Computed values

body-centered cubic Na, (110) slab, terminated by Na over Na; r2SCAN; directionally averaged tensile surface stress 0.1 N/m
Sr3Te2Se [P-3m1], (10-11) slab, terminated by a half-occupied layer of Se over Sr; r²SCAN+rVV10; directionally averaged tensile surface stress -0.1 N/m
K4Ru(NO2)6 [R-3], (0001) surface, ending in K over 3 O; r2SCAN; directionally averaged tensile surface stress -0.1 N/m
EuCuOSe [P4/nmm], (100) slab, terminated by EuCuOSe over EuCuOSe; r2SCAN; directionally averaged tensile surface stress 0.2 N/m